| Compound | Symmetry | Method | ε_1 at 633 nm | Imaginary part of the dielectric function at 633 nm |
|---|---|---|---|---|
| Ca2S3Y | Immm | r²SCAN | 0.59 | 0.68 |
| LuCu6O8 | Fm-3m | r²SCAN | 2.7 | 5.0 |
| AsPtSe | P2_13 | r²SCAN | 9.1 | 9.2 |
| NbO3Sr | Imma | r²SCAN | -1.4 | 0.43 |
| AlCu2Zn | P4/mmm | r²SCAN | 1.6 | 25 |
| RuS4Y6 | Cmcm | r²SCAN | -1.4 | 9.0 |
| ScTe3 | P2_1/m | r2SCAN+rVV10 | 3.7 | 11 |
| LaAg2In3 | Immm | r²SCAN | -13 | 21 |
| Mg5Zn3 | P6_3/mcm | r²SCAN | -34 | 17 |
| Al2Co | P-62m | r²SCAN | 4.8 | 16 |
| Ir2NdSi2 | I4/mmm | r²SCAN | 4.3 | 15 |
| BaInSr | Pnma | r²SCAN | -5.1 | 12 |